Simulation summary

When Ru(10-11) with adsorbed cyclo-C(CHCH2)CHCHCHCHCH is calculated with rev-vdW-DF2, the shortest C–Ru bond length between adsorbate and surface is 2.12 angstrom and the max. C-C bond length (adsorbate) is 1.47 angstrom.